Simulation summary

According to r²SCAN+rVV10 with HSE06 band edges, interstitial P in stibnite Sb2S3 (space group Pnma) (with the pure elements as reservoirs) (remark: a lower state may be missing; not checked against measurements) has a formation energy with the Fermi level at midgap of 1.07 eV and a most stable charge state with the Fermi level at midgap of 3 e.
At the r²SCAN with HSE06 band edges level, interstitial Cu in InAlP2 (space group P-4m2) (with the pure elements as reservoirs) (remark: a lower state may be missing; not checked against measurements) shows a formation energy with the Fermi level at midgap of 1.12 eV and a most stable charge state with the Fermi level at midgap of 1 e.
According to HSE06, the point defect Pd$_{Al}$ in ordered In$_{0.25}$Al$_{0.75}$P (space group P-43m) (ordered compound, μ$_i$ set to the pure elements) (remark: a hybrid suits this metal reservoir poorly; not checked against measurements) has a formation energy with the Fermi level at midgap of 2.47 eV, a most stable charge state with the Fermi level at midgap of -1 e, an E$_{form}$ at the VBM (q = +1) of 2.12 eV, an E$_{form}$ at the VBM (q = 0) of 2.64 eV, an E$_{form}$ at the VBM (q = -1) of 3.67 eV and an E$_{form}$ at the VBM (q = -2) of 5.50 eV.
At the rev-vdW-DF2 with HSE06 band edges level, the point defect Gd$_{Al}$ in ordered Ga$_{0.125}$Al$_{0.875}$N (space group Cm) (chemically ordered alloy, 2a site, 4 N neighbors, mean bond length 1.90 Å, elemental reservoirs) (remark: not converged with the cell's size; the guest's 4f shell is frozen; not checked against measurements) shows a formation energy with the Fermi level at midgap of 2.07 eV and a most stable charge state with the Fermi level at midgap of 0.00 e.
According to rev-vdW-DF2 with HSE06 band edges, the point defect N$_{O}$ in cubic La$_2$O$_3$ (space group Ia-3) (atoms exchanged with reservoirs of the pure elements) (remark: not checked against measurements) has a formation energy with the Fermi level at midgap of 5.09 eV and a most stable charge state with the Fermi level at midgap of -1 e.
According to r²SCAN with HSE06 band edges, the point defect Re$_{Al}$ in ordered Ga$_{0.25}$Al$_{0.75}$P (space group P-43m) (ordered compound, μ$_i$ set to the pure elements) (remark: not checked against measurements) has a formation energy with the Fermi level at midgap of 3.31 eV and a most stable charge state with the Fermi level at midgap of 0.00 e.
According to rev-vdW-DF2 with HSE06 band edges, the point defect Pb$_{Ta}$ in LiNbO3-type LiTaO$_3$ (atoms exchanged with reservoirs of the pure elements) (remark: not checked against measurements) has a formation energy with the Fermi level at midgap of 8.18 eV and a most stable charge state with the Fermi level at midgap of -1 e.
According to r²SCAN with HSE06 band edges, the point defect Au$_{i}$ in B-Nb$_2$O$_5$ (space group C2/c) (atoms exchanged with reservoirs of the pure elements) (remark: a lower state may be missing; not checked against measurements) has a formation energy with the Fermi level at midgap of 2.34 eV and a most stable charge state with the Fermi level at midgap of 1 e.
According to r²SCAN with HSE06 band edges, the point defect Na$_{i}$ in Dy2 O3 (space group Ia-3) (atoms exchanged with reservoirs of the pure elements) (remark: a lower state may be missing; the guest's 4f shell is frozen; not checked against measurements) has a formation energy with the Fermi level at midgap of 0.36 eV.
According to rev-vdW-DF2 with HSE06 band edges, Au on Mg's site in rutile MgF2 (space group P42/mnm) (with the pure elements as reservoirs) (remark: not checked against measurements) has a formation energy with the Fermi level at midgap of 9.88 eV and a most stable charge state with the Fermi level at midgap of 0.00 e.
At the HSE06 level, the point defect K$_{i}$ in ordered Hf$_{0.5}$Zr$_{0.5}$O$_2$ (space group P2$_1$) (ordered compound, μ$_i$ set to the pure elements) (remark: a lower state may be missing; not checked against measurements) shows a formation energy with the Fermi level at midgap of 5.84 eV, a most stable charge state with the Fermi level at midgap of 1 e, an E$_{form}$ at the VBM (q = +1) of 2.97 eV and an E$_{form}$ at the VBM (q = 0) of 7.67 eV.
According to rev-vdW-DF2 with HSE06 band edges, the point defect P$_{Al}$ in ordered In$_{0.25}$Al$_{0.75}$As (space group P-43m) (ordered compound, μ$_i$ set to the pure elements) (remark: not checked against measurements) has a formation energy with the Fermi level at midgap of 2.79 eV and a most stable charge state with the Fermi level at midgap of 0.00 e.
According to r²SCAN with HSE06 band edges, Sc on Zn's site in Zn2SnO4 (space group P4122) (on the 4a site with 6 O neighbours at a mean 2.13 Å, with the pure elements as reservoirs) (remark: not checked against measurements) has a formation energy with the Fermi level at midgap of -5.99 eV and a most stable charge state with the Fermi level at midgap of 1 e.
At the rev-vdW-DF2 with HSE06 band edges level, Ga on Zn's site in MgZnSe2 (space group P-4m2) (an ordered alloy, with the pure elements as reservoirs) (remark: not checked against measurements) shows a formation energy with the Fermi level at midgap of 0.27 eV and a most stable charge state with the Fermi level at midgap of 1 e.
According to HSE06, the point defect Hf$_{Si}$ in zircon-type ZrSiO$_4$ (atoms exchanged with reservoirs of the pure elements) (remark: a hybrid suits this metal reservoir poorly; not checked against measurements) has a formation energy with the Fermi level at midgap of 0.78 eV, a most stable charge state with the Fermi level at midgap of 0.00 e and an E$_{form}$ at the VBM (q = 0) of 0.78 eV.
At the r²SCAN with HSE06 band edges level, the point defect Sn$_{Ga}$ in luzonite Ga$_{0.75}$Al$_{0.25}$As (space group P-43m) (ordered compound, μ$_i$ set to the pure elements) (remark: not checked against measurements) shows a formation energy with the Fermi level at midgap of 1.05 eV and a most stable charge state with the Fermi level at midgap of 1 e.